Calculated properties

GaAl3P4S12Se4 (space group P1, No. 1), -1% biaxial strain in the (001) plane; DFT (r2SCAN); a-axis length: 7.946 angstrom; length of lattice vector b: 8.760 angstrom; lattice constant c: 9.952 angstrom; volumetric mass density: 2.876 g/cc; average nearest-neighbour interatomic distance: 2.113 angstrom; minimum first-shell coordination distance d_min of Al: 2.269 angstrom